Calculated properties

* 4H-SiC in P6₃mc, complex of F at the C position and vanadium at the Si position, 4H polytype, charge +3, spin 1/2, on the quasi-cubic site of C and the quasi-cubic site of Si, about C1 symmetry, nucleus: Si with 4 C at 1.85 to 1.95 Å and 1 V at 2.58 Å, 2.58 Å from the atom with the most spin: HSE06 (remark: the isotropic part lacks core polarization) isotropic ²⁹Si hyperfine coupling a -14.1 MHz, axial ²⁹Si hyperfine coupling b (A∥ = a + 2b) 0.49 MHz